Simulation summary

compound	case	method	remark	result
Rh(111) (clean)	band of the C-C stretch of CH bonded to two C and Ru (the lower in wavenumber of 2 such; one mode per cell) at the reacting site after the step RuCp2 → Ru(C5H5)* + C5H5*, cell area 1.0 nm²	GGA-PBEsol	such values missed their lab check in r2SCAN+rVV10; the product may have lower forms	band position (harmonic approximation) 1114 1/cm
gas-phase reaction GaMe2(StBu) → GaMe2(SH) + Me2C=CH2	-	ωB97M-V//PBE0-D3(BJ)	not checked against measurements	Gibbs free energy change of the reaction at 298 K and 1 bar 7 kJ mol⁻¹
atomic Sn on a single HfS2 sheet (1T polytype, isolated adatom)	-	transition-state theory on HSE06//r²SCAN+rVV10 with r²SCAN+rVV10's prefactor	the same calculation in r2SCAN+rVV10 missed its lab check on barriers; the program warned about an electronic state; may depend on the cell and k-mesh	hopping rate per path in the easiest direction at 25 °C 1e+06 s⁻¹; hopping rate per path in the easiest direction at 100 °C 2.1e+07 s⁻¹; hopping rate per path in the easiest direction at 250 °C 6.6e+08 s⁻¹; hopping rate per path in the easiest direction at 400 °C 4.5e+09 s⁻¹
reaction MoO2Cl2* + Si* → MoO2Cl* + SiCl* on Si-terminated Mo3Si(110) precovered with 8.9 Si per nm²	surface cell area 1.35 nm²	rev-vdW-DF2	this method missed its lab check on clean surfaces' barriers; an adsorbed state may be short-lived; the surface itself rearranges; the layer rearranges into a higher form than its reference, and a lower one may exist; a lower path, on which other bonds change too, may exist; further bonds break past the saddle	ΔE‡ from the separately adsorbed reactants 0.77 eV
Ta(CH3)3Cl2* → Ta(CH3)2Cl2* + CH3* step on Si-terminated TaSi2(10-12) already holding 6.5 CH3* per nm²	surface cell area 1.53 nm²	harmonic transition-state theory on rev-vdW-DF2	this method missed its lab check on clean surfaces' barriers; the surface itself rearranges; the layer rearranges into a higher form than its reference, and a lower one may exist; may be too fast, as any rise to the separated fragments isn't counted	log10(k_f/s⁻¹) at 200 °C -6.0; log10(k_f/s⁻¹) at 300 °C -3.5; log10(k_f/s⁻¹) at 400 °C -1.8; common logarithm of the reaction probability per surface collision from the gas phase at 300 °C, layer blocking not included -17.0
Si0.5Ge0.5 (100) (2×1) dimer-reconstructed surface, one H per dimer atom, with 3.3 extra O/nm²	recoil ejection of SiH from the surface, SiH launched outward along the surface normal with 15.58 eV, all its atoms moving at one velocity, 1 Si-Ge and 2 Si-O surface bonds, Si 1.36 Å below the highest atom, 1.22 nm² cell at 0 K, single run	r²SCAN molecular dynamics	-	potential energy change at 5.35 fs 2.07 eV; potential energy change at 11.46 fs 5.53 eV; potential energy change at 17.97 fs 7.64 eV; potential energy change at 26.84 fs 8.66 eV; potential energy change at 37.93 fs 10.11 eV; potential energy change at 49.78 fs 10.66 eV
gas-phase dissociation Cu(nacnac)(OH2)⁻ (in loosely held pieces) → Cu(OH2)⁻ (as loosely held pieces) + nacnac	nacnac: N,N'-dimethyl-2,4-pentanediiminato	ωB97M-V//ωB97X-D3(BJ)	not checked against measurements; the ion is at best metastable; a dipole-bound anion wouldn't show in this basis	dissociation energy (T = 0 K) 2.22 eV
gas-phase proton-transfer reaction Ti(NH2)3Br + NH3 → Ti(NH2)4 + HBr	-	collision-limit rate theory on PBE0-D3(BJ)//ωB97X-D3(BJ)	the same calculation in ωB97M-V missed its lab check on rates; no saddle was found, and the real rate may be far lower	base-10 logarithm of an upper limit to the limiting high-pressure rate constant k_∞ in cm³ molecule⁻¹ s⁻¹ at 100 °C -24.2; base-10 logarithm of an upper limit to the limiting high-pressure rate constant k_∞ in cm³ molecule⁻¹ s⁻¹ at 200 °C -20.9; base-10 logarithm of an upper limit to the limiting high-pressure rate constant k_∞ in cm³ molecule⁻¹ s⁻¹ at 300 °C -18.8; base-10 logarithm of an upper limit to the limiting high-pressure rate constant k_∞ in cm³ molecule⁻¹ s⁻¹ at 400 °C -17.2